- As$_{29}$S$_{56.8}$Te$_{14.2}$ glass: a learned potential density 3.415 g/cm³, number density 35.42 atoms/nm³, mean coordination 2.313
- Si$_{0.7}$Mg$_{0.3}$O$_{1.7}$ glass: a learned potential density 2.395 g/cm³, number density 71.92 atoms/nm³, mean coordination of the cations 4.185
- amorphous W57B31Mo12: r2SCAN (remark: a learned potential made the glass) density 15.21 g/cm³, mean coordination 11.7, mean bond length 2.650 Å, formation energy 0.0721 eV/atom
- Zn$_{0.74}$Si$_{0.14}$W$_{0.12}$O$_{1.38}$ glass: r2SCAN+rVV10 (remark: a learned potential made the glass) density 5.508 g/cm³, Young's modulus 85.9 GPa, mean coordination of the cations 4.39, mean bond length 1.922 Å, formation energy -1.97 eV/atom